Simulation summary

| Formula | Symmetry | System | Method | Atomic volume [Å³ per atom] |
|---|---|---|---|---|
| C$_{5}$As$_{4}$ | R3c | at 4 GPa | LDA | 12.2 |
| ordered Sn$_{0.6}$Si$_{0.4}$ | R3m | - | GFN1-xTB (tight binding) | 28.7 |
| Ag$_{3}$BiTe$_{4}$ | C2/m | - | PBEsol | 26.4 |
| Fe$_{5}$Si | P4/mmm | - | r2SCAN+rVV10 | 11.4 |
| Tl$_{2}$Cu$_{2}$ZrSe$_{4}$ | C2/m | (001) biaxial strain, ε = -1% | r2SCAN | 23.4 |
| Nb$_{2}$ZrSeTe$_{5}$ | P3m1 | (0001) biaxial strain, ε = -2.4% | r2SCAN+D3(BJ) | 26.1 |
| SrWF6 | R-3m | - | PBEsol | 13.5 |
| MgLa$_{3}$Fe | Pm$\bar{3}$m | - | r2SCAN | 30.4 |